First-principles data

compound	system	theory	remark	result
amorphous In-Ga-Zn oxide (In:Ga:Zn = 2:1:3)	O atom (bonded to 1 In, 1 Ga and 1 Zn; 2.76 Å from the defect) at an O vacancy holding one H (charge -1; as H on metal; the missing O was bonded to 1 In and 2 Zn; nearest metals Zn at 1.2 Å, In at 1.8 Å, Zn at 2.0 Å, Zn at 3.2 Å and Zn at 3.3 Å)	r²SCAN	such values missed their lab check; a learned potential made the glass; it may ionize in a larger cell; metals trap two of the electrons, and in HSE06 such forms are almost never as stable as charge +1	¹⁷O C_Q 4.53 MHz; η (EFG) 0.59
amorphous Ga-Zn oxide (Ga:Zn = 5:1)	O atom (bonded to 2 Ga and 1 Zn; 2.29 Å from the defect) at interstitial H (charge -1; as a hydroxyl; nearest metals Ga at 2.2 Å, Zn at 2.5 Å, Ga at 2.5 Å, Ga at 2.7 Å and Ga at 3.1 Å)	LAK on r2SCAN geometries	such values missed their lab check; a learned potential made the glass; metals trap two of the electrons; includes a lasting rearrangement of the glass	¹⁷O C_Q 5.44 MHz